First-principles data

LDA + Kubo-Greenwood on PBEsol geometries gives a random distribution of V on the Ni sublattice of NiSi (Pnma) (24% Ni-site defects, equivalent to 12.0 in every 100 lattice sites, spins initialized ferromagnetically, lattice vibrations neglected, direction-averaged) (remark: a cell changed shape, which a film might not allow) a residual resistivity ρ_↑ of the spin channel parallel to the initial magnetic moments of 410 μΩ-cm and a ρ0↓ (↓ = spin antiparallel to the starting moments) of 410 μΩ-cm.